1. InGaSSe (Pmn21), -2% biaxial strain in the (001) plane: LDA (remark: doubtful: it relaxed to a cell whose proportions differ from the given one's by over 8%) hole mass (harmonic mean over directions) 0.297 m_e, energy relative to the unstrained cell 4.296 meV/atom, mean in-plane stress, positive in tension -1.627 GPa